Simulation summary

crystal	case	method	remark	result
Si(100)(2×1) with two F atoms per dimer (one on each Si)	etch step (*Si)2(*SiF)CF + HF(g) → (*Si)(*SiF)CHF + *SiF (HF breaking the C-Si back bond; C in place of the reacting Si atom), 1.18 nm² supercell	HSE06-D3(BJ)//r²SCAN+rVV10	its k-points omit Γ, so the gap may be too wide	calculated pre-reaction bandgap of the thin slab with surface states 1.84 eV; vacuum-aligned HOMO level of the starting slab -7.14 eV; lowest unoccupied level of the slab relative to the vacuum level before reaction -5.30 eV; calculated energy gap Eg of the thin slab with its surface states at the transition state 1.88 eV; calculated bandgap of the thin slab with surface states in the adsorbed-product configuration 2.04 eV
low-cristobalite SiO2(101) surface with 4.9 F per 100 Å²	etch step (*O)3SiF + HF(g) + NH3(g) → (*O)2SiF2 + *OH + NH3(g) (HF breaking the Si-O back bond, with NH3 as the proton's relay), 1.63 nm² supercell	HSE06-D3(BJ)//r²SCAN+rVV10	the saddle covers only a later part of the step	calculated energy gap Eg of the thin slab with its surface states at the transition state 6.95 eV
amorphous Si3N4 with 4.3 NH2 and 4.3 NH per nm²	etch step (*N)2(*NH)SiF + HF(g) + H2O(g) → (*N)(*NH)SiF2 + *NH + H2O(g) (HF breaking the Si-N back bond (to *N), with H2O as the proton's relay), at the Si that starts bonded to F at 1.61, N at 1.70, N at 1.78 and N at 1.82 Å, whose 1.78 Å bond breaks, 1.16 nm² cell	HSE06-D3(BJ)//r²SCAN+rVV10	one patch of a glass that a learned potential made; one site of one small amorphous model; the surface is metastable, as it has a lower form	calculated pre-reaction bandgap of the thin slab with surface states 4.58 eV; vacuum-aligned HOMO level of the starting slab -5.38 eV; lowest unoccupied level of the slab relative to the vacuum level before reaction -0.80 eV